DFT results

YSc6Se8 (#225), anion: Se by r2SCAN => energy of hydrolysis to H2Se -0.42 eV per H₂O